Relaxed structures from a DFT study of Mn on Al's site in Al8SbAs7 (F-43m)

They can include metastable forms and reference structures, such as a clean host or a free molecule. Learned potentials proposed many of the starting structures, and made any amorphous part.

A periodic cell (Al31As28MnSb4, charge +4), relaxed in DD-RSH-CAM with forces of up to 0.14 eV/Å left:
64
Lattice="0 11.485 0 -11.485 0 0 0 0 11.485" pbc="T T T"
As -5.775 0.004 0.004
As -2.872 2.839 0.017
As -8.623 8.602 0.035
Sb -11.372 0.045 0.071
Al -4.34 1.424 1.42
Al -1.408 4.291 1.398
Al -10.073 7.152 1.424
Al -7.187 10.064 1.427
Al -7.306 4.216 1.496
Al -4.202 7.322 1.504
Al -1.466 10.018 1.499
Mn -9.825 1.5 1.551
As -2.911 5.67 2.848
As -2.861 0.028 2.857
As -5.767 2.861 2.852
As -0.008 2.861 2.859
As -8.618 5.771 2.867
As -11.48 8.596 2.866
As -5.784 8.615 2.883
As -8.689 11.395 2.909
Al -7.292 1.507 4.2
Al -9.96 4.235 4.183
Al -1.525 7.264 4.181
Al -4.192 9.998 4.211
Al -1.423 1.44 4.314
Al -4.363 4.284 4.32
Al -7.173 7.149 4.327
Al -10.097 10.007 4.375
Sb -5.765 0.01 5.727
As -2.885 2.867 5.715
As -5.745 5.74 5.741
As -8.6 8.601 5.74
As -0.021 11.479 5.747
As -8.64 2.878 5.772
Sb -0.016 5.718 5.77
As -2.874 8.598 5.768
Al -10.079 1.425 7.169
Al -4.196 1.497 7.25
Al -1.534 4.225 7.249
Al -7.156 4.314 7.154
Al -4.325 7.151 7.17
Al -7.232 9.993 7.241
Al -1.429 10.064 7.175
Al -9.958 7.291 7.256
As -8.61 0.018 8.592
As -11.482 2.874 8.6
As -5.777 2.85 8.611
As -8.595 5.717 8.629
As -2.874 5.763 8.61
As -5.709 8.627 8.605
As -0.028 8.621 8.64
As -2.86 11.467 8.642
Al -1.448 1.491 9.995
Al -4.192 4.22 9.955
Al -10.101 4.347 10.028
Al -7.235 7.325 9.964
Al -9.932 9.983 9.954
Al -7.2 1.432 10.059
Al -1.439 7.165 10.065
Al -4.33 10.079 10.068
As -8.696 2.88 11.422
Sb -5.769 5.677 11.481
As -0.018 5.75 11.48
As -2.858 8.646 11.465

A periodic cell (Al31As28MnSb4, charge -2, net moment 2 μB), relaxed in DD-RSH-CAM:
64
Lattice="0 11.485 0 -11.485 0 0 0 0 11.485" pbc="T T T"
As -2.886 2.886 0.005
Sb -5.74 5.746 0.001
As -8.6 8.601 0.005
As -2.862 8.625 0
Sb -0.011 11.475 0
Al -4.32 1.426 1.422
Al -7.266 4.22 1.449
Al -1.484 4.339 1.433
Al -10.06 7.167 1.422
Al -7.147 10.002 1.433
Al -4.247 7.239 1.484
Al -1.504 9.982 1.52
Mn -9.887 1.599 1.623
As -2.886 0.008 2.874
As -5.754 2.863 2.851
As -0.15 2.911 2.901
As -8.623 5.732 2.851
As -2.896 5.755 2.875
As -11.478 8.601 2.874
As -5.731 8.59 2.875
As -8.575 11.336 2.901
Al -7.264 1.472 4.22
Al -10.014 4.222 4.22
Al -1.483 1.437 4.34
Al -4.328 4.29 4.305
Al -7.196 7.158 4.305
Al -1.508 7.234 4.256
Al -10.049 10.003 4.34
Al -4.252 9.979 4.256
Sb -5.739 0.006 5.747
As -0.001 0 5.731
As -8.627 2.86 5.718
As -2.897 2.877 5.747
Sb -11.48 5.747 5.747
As -5.752 5.734 5.736
As -8.609 8.589 5.747
As -2.863 8.623 5.755
Al -10.057 1.429 7.161
Al -1.514 4.245 7.229
Al -7.2 4.286 7.157
Al -4.314 7.173 7.162
Al -7.241 9.972 7.229
Al -1.432 10.054 7.174
Al -4.24 1.508 7.251
Al -9.978 7.246 7.251
As -8.6 0.014 8.593
As -2.849 0.002 8.63
As -11.472 2.887 8.593
As -5.742 2.879 8.593
As -8.607 5.745 8.593
As -2.868 5.764 8.612
As -11.484 8.637 8.63
As -5.722 8.618 8.612
Al -7.165 1.447 10.032
Al -1.486 1.548 10.004
Al -10.039 4.321 10.032
Al -4.255 4.25 9.983
Al -7.236 7.231 9.983
Al -9.938 10 10.004
Al -1.439 7.186 10.066
Al -4.301 10.047 10.066
As -8.585 2.901 11.364
As -0.005 5.741 11.477
As -5.745 11.481 11.477

A periodic cell (Al31As28MnSb4, charge -4), relaxed in DD-RSH-CAM:
64
Lattice="0 11.485 0 -11.485 0 0 0 0 11.485" pbc="T T T"
Sb -11.281 0.198 0.181
Sb -5.956 5.525 0.246
Al -4.266 1.441 1.432
Al -10.035 7.217 1.437
Al -4.307 7.181 1.412
Al -1.418 10.06 1.414
Al -1.449 4.319 1.465
Al -7.172 10.035 1.471
Mn -9.699 1.793 1.668
Al -7.759 3.69 1.861
As -2.839 -0.001 2.856
As -5.657 2.834 2.897
As -0.074 2.912 2.858
As -8.633 5.82 2.885
As -2.878 5.793 2.856
As -11.483 8.64 2.856
As -5.691 8.61 2.857
As -8.575 11.421 2.862
Al -7.287 1.503 4.173
Al -9.976 4.199 4.158
Al -1.471 7.249 4.25
Al -1.43 1.493 4.273
Al -4.282 4.313 4.288
Al -7.181 7.212 4.283
Al -9.985 10.044 4.266
Al -4.238 10.017 4.251
As -11.451 0.027 5.7
As -8.594 2.895 5.742
As -2.869 2.889 5.742
Sb -11.446 5.744 5.747
As -5.741 5.751 5.729
As -8.593 8.619 5.748
Sb -5.744 0.03 5.76
As -2.855 8.632 5.758
Al -10.027 1.459 7.175
Al -4.21 1.507 7.248
Al -7.184 4.307 7.195
Al -1.512 4.274 7.241
Al -4.306 7.182 7.188
Al -9.98 7.28 7.245
Al -1.401 10.086 7.164
Al -7.217 9.968 7.259
As -2.824 0.014 8.633
As -5.697 2.894 8.595
As -0.02 2.877 8.584
As -8.596 5.794 8.594
As -11.477 8.658 8.625
As -8.609 11.472 8.594
As -2.896 5.756 8.651
As -5.729 8.584 8.659
Al -7.168 1.453 9.98
Al -10.046 4.323 9.97
Al -1.407 1.455 10.066
Al -4.332 4.313 10.084
Al -7.176 7.149 10.089
Al -1.428 7.197 10.053
Al -10.036 10.07 10.06
Al -4.294 10.061 10.054
As -8.61 2.892 11.212
As -5.741 0.017 11.477
As -2.857 2.896 11.463
As -11.471 5.752 11.475
As -8.59 8.628 11.463
As -2.864 8.626 11.481

A periodic cell (Al31As28MnSb4, charge -3, net moment 1 μB), relaxed in DD-RSH-CAM with forces of up to 0.10 eV/Å left:
64
Lattice="0 11.485 0 -11.485 0 0 0 0 11.485" pbc="T T T"
Sb -11.481 0.005 0.003
As -2.892 2.886 0.007
Sb -5.743 5.743 0.007
As -8.601 8.594 0.007
As -2.852 8.635 -0.001
Al -4.326 1.414 1.431
Al -1.483 4.337 1.44
Al -10.072 7.16 1.431
Al -7.149 10.003 1.44
Al -7.268 4.218 1.46
Al -4.246 7.24 1.481
Al -1.49 9.996 1.524
Mn -9.859 1.627 1.607
As -2.883 0.002 2.875
As -5.754 2.861 2.851
As -0.147 2.899 2.898
As -8.625 5.732 2.851
As -2.898 5.755 2.875
As -5.731 8.588 2.875
As 0.001 8.603 2.874
As -8.587 11.339 2.898
Al -7.269 1.47 4.218
Al -10.016 4.217 4.218
Al -1.476 1.422 4.34
Al -4.338 4.296 4.305
Al -7.19 7.148 4.306
Al -1.508 7.23 4.256
Al -10.064 10.01 4.34
Al -4.257 9.979 4.256
Sb -5.74 0.008 5.741
As -8.63 2.856 5.726
As -2.891 2.88 5.742
Sb -11.478 5.747 5.741
As -5.752 5.734 5.737
As -8.606 8.595 5.742
As -0.005 11.481 5.732
As -2.865 8.621 5.757
Al -10.07 1.416 7.173
Al -4.239 1.502 7.246
Al -7.195 4.291 7.163
Al -1.511 4.254 7.233
Al -9.985 7.247 7.246
Al -4.324 7.163 7.173
Al -7.232 9.975 7.233
Al -1.429 10.057 7.183
As -8.597 0.008 8.592
As -2.846 0.004 8.631
As -11.478 2.889 8.592
As -5.736 2.878 8.586
As -8.608 5.75 8.586
As -2.866 5.762 8.614
As -11.482 8.64 8.631
As -5.724 8.62 8.614
Al -7.15 1.432 10.02
Al -1.485 1.545 10.008
Al -10.054 4.336 10.02
Al -4.263 4.255 9.983
Al -7.231 7.223 9.983
Al -9.942 10.001 10.008
Al -1.431 7.177 10.066
Al -4.309 10.055 10.066
As -8.57 2.917 11.332
As -0.009 5.738 11.479
As -5.748 11.477 11.478

A periodic cell (Al31As28MnSb4, charge +1, net moment 3 μB), relaxed in DD-RSH-CAM:
64
Lattice="0 11.485 0 -11.485 0 0 0 0 11.485" pbc="T T T"
As -2.89 2.873 0.003
As -8.613 8.597 0.003
Sb -0.007 11.479 0.009
Al -4.324 1.421 1.428
Al -7.235 4.252 1.435
Al -1.465 4.331 1.41
Al -10.065 7.162 1.428
Al -7.155 10.021 1.411
Al -4.247 7.239 1.472
Al -1.497 9.989 1.517
Mn -9.891 1.595 1.591
As -5.752 2.874 2.847
As -8.612 5.734 2.847
As -2.886 0.003 2.873
As -2.895 5.741 2.868
As -11.483 8.6 2.873
As -5.745 8.591 2.868
As -0.135 2.92 2.951
As -8.566 11.351 2.951
Al -7.242 1.51 4.231
Al -9.976 4.244 4.232
Al -1.51 7.229 4.231
Al -4.257 9.976 4.232
Al -4.331 4.303 4.302
Al -7.183 7.155 4.301
Al -1.483 1.412 4.352
Al -10.074 10.003 4.352
As -2.9 2.873 5.745
As -5.746 5.74 5.733
Sb -0.024 5.746 5.748
As -8.613 8.586 5.745
Sb -5.74 11.463 5.748
As -0.01 11.476 5.743
As -8.621 2.865 5.752
As -2.876 8.611 5.751
Al -10.068 1.418 7.17
Al -4.26 1.512 7.242
Al -1.511 4.241 7.235
Al -7.171 4.315 7.167
Al -9.974 7.227 7.242
Al -4.319 7.167 7.171
Al -7.245 9.975 7.235
Al -1.434 10.052 7.173
As -8.603 0.015 8.6
As -11.471 2.884 8.6
As -5.745 2.878 8.6
As -8.608 5.741 8.6
As -2.868 5.756 8.612
As -5.73 8.618 8.613
As -0.01 8.62 8.623
As -2.866 11.476 8.623
Al -7.157 1.445 10.033
Al -1.489 1.541 9.982
Al -10.041 4.329 10.034
Al -4.258 4.258 9.977
Al -7.228 7.228 9.978
Al -9.946 9.997 9.982
Al -1.434 7.173 10.065
Al -4.314 10.053 10.065
As -8.572 2.914 11.378
As -5.75 -0.001 11.479
As -0.002 5.737 11.479
Sb -5.728 5.758 11.472
As -2.861 8.625 11.482

A periodic cell (Al31As28MnSb4, charge +4, net moment 4 μB), relaxed in DD-RSH-CAM:
64
Lattice="0 11.485 0 -11.485 0 0 0 0 11.485" pbc="T T T"
Sb -11.484 0.002 0.027
As -2.881 2.852 0.017
As -8.634 8.605 0.017
Al -4.33 1.41 1.419
Al -1.44 4.321 1.383
Al -10.076 7.156 1.419
Al -7.165 10.047 1.383
Al -7.256 4.23 1.521
Al -4.19 7.296 1.499
Al -1.504 9.982 1.522
Mn -9.851 1.635 1.615
As -2.92 5.685 2.847
As -5.801 8.566 2.847
As -2.89 0.006 2.861
As -5.736 2.853 2.863
As -8.633 5.75 2.863
As -11.481 8.596 2.861
As -0.156 2.923 2.97
As -8.563 11.33 2.97
Al -7.258 1.531 4.217
Al -9.955 4.228 4.217
Al -1.529 7.255 4.177
Al -4.231 9.957 4.177
Al -4.349 4.291 4.325
Al -7.195 7.137 4.325
Al -1.481 1.393 4.361
Al -10.093 10.005 4.361
As -2.896 2.87 5.737
As -5.746 5.74 5.733
As -8.616 8.59 5.737
As -0.01 11.476 5.745
As -8.621 2.865 5.786
Sb -0.057 5.741 5.758
As -2.888 8.598 5.753
Sb -5.745 11.429 5.758
Al -10.073 1.413 7.176
Al -7.154 4.332 7.166
Al -4.331 7.155 7.163
Al -1.429 10.057 7.156
Al -4.217 1.525 7.253
Al -1.524 4.225 7.255
Al -9.961 7.269 7.253
Al -7.261 9.962 7.255
As -8.598 0.031 8.601
As -11.455 2.888 8.601
As -5.744 2.883 8.603
As -8.603 5.742 8.604
As -2.867 5.773 8.605
As -5.713 8.619 8.605
As -0.032 8.63 8.629
As -2.856 11.455 8.629
Al -7.143 1.447 10.037
Al -1.481 1.559 9.963
Al -4.184 4.249 9.97
Al -10.039 4.343 10.037
Al -7.237 7.302 9.97
Al -9.927 10.005 9.963
Al -1.421 7.16 10.06
Al -4.326 10.065 10.06
As -8.554 2.933 11.367
As -2.867 8.62 11.447
As -5.751 0.003 11.472
As -11.483 5.735 11.472
Sb -5.793 5.694 11.455

A periodic cell (Al31As28MnSb4, charge -2, net moment 4 μB), relaxed in DD-RSH-CAM:
64
Lattice="0 11.485 0 -11.485 0 0 0 0 11.485" pbc="T T T"
Sb -11.469 0.018 0.016
As -2.868 2.868 0.001
Sb -5.737 5.749 0.004
As -8.619 8.618 0
Al -4.313 1.431 1.432
Al -10.055 7.173 1.432
Al -7.256 4.23 1.461
Al -1.461 4.315 1.453
Al -4.243 7.243 1.495
Al -7.171 10.025 1.453
Al -1.484 10.002 1.463
Mn -9.911 1.575 1.59
As -2.87 0.005 2.86
As -5.753 2.861 2.861
As -0.109 2.937 2.931
As -8.625 5.733 2.861
As -2.89 5.748 2.87
As -11.481 8.617 2.86
As -5.738 8.597 2.87
As -8.549 11.377 2.931
Al -7.244 1.458 4.243
Al -10.028 4.243 4.243
Al -1.497 7.239 4.236
Al -4.247 9.989 4.236
Al -1.461 1.451 4.312
Al -4.321 4.291 4.293
Al -7.195 7.165 4.293
Al -10.035 10.025 4.312
As -8.623 2.863 5.726
As -2.894 2.871 5.739
As -5.753 5.733 5.735
As -8.615 8.592 5.739
As -2.871 8.615 5.739
As -0.006 11.48 5.731
Sb -5.726 0.006 5.761
Sb -11.48 5.76 5.762
Al -10.054 1.432 7.175
Al -1.508 4.235 7.238
Al -7.199 4.287 7.173
Al -4.311 7.176 7.176
Al -7.251 9.979 7.238
Al -1.441 10.045 7.182
Al -4.235 1.504 7.256
Al -9.982 7.251 7.256
As -8.621 0.001 8.609
As -5.742 2.873 8.596
As 0 2.865 8.609
As -8.613 5.744 8.596
As -2.876 5.749 8.612
As -5.738 8.61 8.613
As -0.004 8.619 8.61
As -2.867 11.482 8.61
Al -7.178 1.448 10.026
Al -1.482 1.469 10.004
Al -4.25 4.234 9.987
Al -10.038 4.308 10.026
Al -7.252 7.237 9.987
Al -1.443 7.184 10.044
Al -10.018 10.004 10.004
Al -4.302 10.043 10.044
As -8.562 2.924 11.373
As -0.008 5.737 11.473
As -2.876 8.61 11.477
As -5.749 11.478 11.473

A periodic cell (Al31As28MnSb4, charge -4, net moment 4 μB), relaxed in DD-RSH-CAM:
64
Lattice="0 11.485 0 -11.485 0 0 0 0 11.485" pbc="T T T"
Sb -11.472 0.015 0.014
As -2.862 2.87 0.004
Sb -5.734 5.752 0.001
As -8.616 8.624 0.004
Al -4.31 1.436 1.429
Al -10.05 7.176 1.429
Al -7.262 4.224 1.461
Al -1.467 4.311 1.451
Al -4.239 7.247 1.498
Al -7.176 10.019 1.451
Al -1.496 9.99 1.464
Mn -9.904 1.582 1.588
As -2.869 0.011 2.858
As -5.748 2.863 2.858
As -0.112 2.936 2.929
As -8.623 5.738 2.858
As -2.887 5.747 2.869
As -11.475 8.617 2.858
As -5.739 8.599 2.869
As -8.549 11.375 2.929
Al -7.248 1.461 4.242
Al -10.025 4.238 4.242
Al -1.505 7.244 4.235
Al -4.242 9.981 4.235
Al -1.472 1.454 4.319
Al -4.319 4.281 4.299
Al -7.205 7.168 4.299
Al -10.032 10.014 4.319
As -8.621 2.865 5.721
As -2.895 2.872 5.738
As -5.751 5.735 5.735
As -8.614 8.591 5.738
As -2.867 8.619 5.738
As -0.003 11.483 5.733
Sb -5.725 0.004 5.767
Sb -11.482 5.761 5.767
Al -10.049 1.437 7.173
Al -1.522 4.223 7.244
Al -7.21 4.276 7.17
Al -4.308 7.178 7.168
Al -7.264 9.964 7.244
Al -1.452 10.034 7.18
Al -4.23 1.514 7.262
Al -9.972 7.256 7.262
As -8.62 0.009 8.608
As -11.477 2.866 8.608
As -5.741 2.879 8.595
As -8.607 5.745 8.595
As -2.877 5.757 8.61
As -5.729 8.609 8.61
As -0.006 8.62 8.607
As -2.866 11.481 8.607
Al -7.182 1.453 10.029
Al -1.492 1.475 10
Al -4.239 4.225 9.986
Al -10.034 4.304 10.029
Al -7.261 7.247 9.986
Al -1.455 7.189 10.05
Al -10.011 9.994 10
Al -4.297 10.031 10.05
As -8.559 2.927 11.369
As -0.005 5.744 11.473
As -2.876 8.61 11.478
As -5.742 11.481 11.473

A periodic cell (Al31As28MnSb4, charge -3, net moment 5 μB), relaxed in DD-RSH-CAM:
64
Lattice="0 11.485 0 -11.485 0 0 0 0 11.485" pbc="T T T"
Sb -11.479 0.007 0.007
As -2.864 2.872 0.007
Sb -5.738 5.749 0
As -8.614 8.622 0.007
Al -4.308 1.439 1.441
Al -10.047 7.178 1.441
Al -7.262 4.224 1.468
Al -1.462 4.312 1.46
Al -4.239 7.248 1.504
Al -7.174 10.024 1.46
Al -1.497 9.99 1.476
Mn -9.913 1.573 1.582
As -2.87 0.011 2.863
As -5.752 2.861 2.862
As -0.105 2.936 2.929
As -8.625 5.734 2.862
As -2.888 5.746 2.868
As -11.475 8.616 2.863
As -5.74 8.598 2.868
As -8.55 11.381 2.929
Al -7.248 1.462 4.241
Al -10.024 4.238 4.241
Al -1.506 7.246 4.228
Al -4.24 9.98 4.228
Al -1.467 1.457 4.308
Al -4.317 4.283 4.286
Al -7.203 7.169 4.286
Al -10.029 10.019 4.308
As -8.62 2.866 5.725
As -2.896 2.87 5.733
As -5.751 5.735 5.734
As -8.616 8.59 5.733
As -2.87 8.616 5.739
As -0.005 11.481 5.733
Sb -5.727 0.001 5.766
Sb 0 5.76 5.766
Al -10.046 1.44 7.182
Al -7.206 4.28 7.181
Al -4.304 7.182 7.184
Al -1.45 10.036 7.189
Al -4.228 1.514 7.263
Al -1.52 4.222 7.251
Al -9.972 7.258 7.263
Al -7.264 9.966 7.251
As -8.622 0.008 8.611
As -11.478 2.864 8.611
As -5.741 2.876 8.593
As -8.61 5.745 8.594
As -2.877 5.754 8.613
As -5.732 8.609 8.614
As -0.004 8.619 8.606
As -2.868 11.482 8.606
Al -7.183 1.455 10.019
Al -1.495 1.478 9.995
Al -4.239 4.224 9.979
Al -10.031 4.303 10.019
Al -7.262 7.247 9.979
Al -1.451 7.192 10.037
Al -10.008 9.992 9.995
Al -4.294 10.035 10.037
As -8.563 2.923 11.37
As -0.005 5.743 11.471
As -2.878 8.608 11.475
As -5.743 11.481 11.471
